Simulation summary

1. interstitial oxygen in low-density amorphous InGaZnO₄ (4.75 g/cm³), peroxo site, q = 0 geometry: d(O–Zn) = 1.92 Å, d(O–In) = 2.20 Å, d(O′–In) = 2.14 and 2.31 Å: HSE06 (remark: a learned potential made the glass; not checked against measurements, and a related check on crystals missed; a single hole may be bound too weakly; one site in one model; includes a lasting rearrangement of the glass) effective correlation energy U -0.93 eV